DFT results

An ultrathin sheet of germanium was studied in GFN1-xTB (tight binding), where its electronic density of states near the Fermi level (within about 0.2 eV) equals 0.086 states/eV per atom and its in-plane ⟨Y_2D⟩ equals 48.42 N/m. SnGe5Si2 (R3m) (+0.75% biaxial strain in the (0001) plane) was studied in DFT (r2SCAN), where its electronic density of states near the Fermi level (within about 0.2 eV) equals 0.025 states/eV per atom. monoclinic Ba₂O₆RuTi (C2/m, No. 12) (using the Ba₂PbRuO₆ cell parameters) was studied in revTPSS, where its electronic density of states near the Fermi level (within about 0.2 eV) equals 0.203 states/eV per atom, its degree of spin polarisation around E_F equals -75.84 % and its maximum atom-resolved spin moment equals 1.420 μB. rhombohedral B₃Pb₃Sc (R3m, No. 160) was studied in DFT (PBE), where its electronic density of states near the Fermi level (within about 0.2 eV) equals 0.620 states/eV per atom. Within r²SCAN+rVV10, rhombohedral CNbSiTa (R3m, No. 160) (using the HfTaCSi cell parameters) is found to have an electronic density of states near the Fermi level (within about 0.2 eV) of 0.667 states/eV per atom and a mean magnitude of the group velocity on the Fermi surface of 5.084 10⁵ m/s. Within DFT (PBEsol), hcp zirconium (-3.6% (0001) biaxial strain, out-of-plane dimension fixed) is found to have an electronic density of states near the Fermi level (within about 0.2 eV) of 1.027 states/eV per atom, a mean magnitude of the group velocity on the Fermi surface of 3.711 10⁵ m/s, a strain energy of 39.26 meV per atom and an average in-plane stress (σ_xx + σ_yy)/2 (tensile > 0) of -8.214 GPa. hexagonal zirconium nitride (P6₃/mmc, No. 194) was studied in DFT (PBE), where its electronic density of states near the Fermi level (within about 0.2 eV) equals 0.264 states/eV per atom. Within DFT-LDA, TaRu (P4/mmm) (+2% biaxial strain in the (001) plane, other dimensions held) is found to have an electronic density of states near the Fermi level (within about 0.2 eV) of 1.026 states/eV per atom, a mean magnitude of the group velocity on the Fermi surface of 4.733 10⁵ m/s, a strain energy of 23.40 meV per atom and an average in-plane stress (σ_xx + σ_yy)/2 (tensile > 0) of 11.84 GPa. Experimentally, Sn (Fd-3m) has a C11 of 69 GPa (cubic, single crystal), a C12 of 29 GPa (diamond) and a C44 of 36.2 GPa (gray tin). Experimentally, Sn (I41/amd) has a Young's modulus of 55 GPa (polycrystal, rolled). Experimentally, Sn (β, I41/amd) has a shear modulus of 18 GPa. α-Sn (Fd-3m) was studied in AM05, where its electronic density of states near the Fermi level (within about 0.2 eV) equals 0.052 states/eV per atom, its modulus of rigidity (Hill average) equals 22.84 GPa, its VRH-averaged elastic modulus E equals 57.66 GPa, its C11 equals 62.40 GPa, its C12 equals 29.47 GPa and its C44 equals 28.43 GPa. Within DFT-LDA, B11 ZrAg (P4/nmm) is found to have an electronic density of states near the Fermi level (within about 0.2 eV) of 0.552 states/eV per atom and a mean magnitude of the group velocity on the Fermi surface of 5.054 10⁵ m/s. orthorhombic AlCu₆Sn (Pmm2, No. 25) (+1.5% [001] uniaxial strain) was studied in DFT (PBEsol), where its electronic density of states near the Fermi level (within about 0.2 eV) equals 0.273 states/eV per atom, its strain energy equals 1.050 meV per atom and its longitudinal stress in uniaxial tension (+) or compression (−) equals 1.984 GPa. trigonal MoS₃SeTa (P3m1, No. 156) (+1% (0001) biaxial strain, out-of-plane dimension fixed) was studied in r²SCAN+D3(BJ), where its electronic density of states near the Fermi level (within about 0.2 eV) equals 0.422 states/eV per atom.